Calculated properties

r2SCAN+rVV10 gives a single molybdenum adatom on Ta(110) whose surface layer is a quarter Ag (remark: the added element's arrangement is assumed) a nearest-neighbour distance to Ta at the saddle point for the most facile hop of 2.38 Å, a height above the topmost atom of the clean surface at the saddle point of the lowest-barrier hop of 1.89 Å, a QTAIM (Bader) charge at the saddle point of the lowest-barrier hop of -0.09 e and a magnitude of the adatom's Hirshfeld spin moment at the transition state of the lowest-barrier hop of 2.52 μB.